## triclinic Hf2HgO16Ta2Zr3 (space group P1)
DFT-r2SCAN results
bulk modulus: 210 GPa

## hexagonal AlBiCdMgTe2 (space group P63mc)
r²SCAN+rVV10 results
bulk modulus: 42 GPa